According to rVV10, the (111) facet of AuCu3-type YIn3 (10.5 Å film) (remark: doubtful: it includes the strain energy of another functional's geometry) has a surface energy of 0.78 J/m2.
According to LDA, the (001) surface of C54 TiGe2 [Fddd] (6.5 Å film) (remark: doubtful: it includes the strain energy of another functional's geometry) has a surface energy of 1.94 J/m2.
According to PBEsol, the (11-20) facet of rhombohedral LiNbO3 [#161] (10.3 Å film) has a surface energy of 1.12 J/m2.
At the SevenNet-0 (machine-learned potential) level, the (100) surface of MgZn3S4 [Pmn21] (7.7 Å film) shows a surface energy of 0.46 J/m2.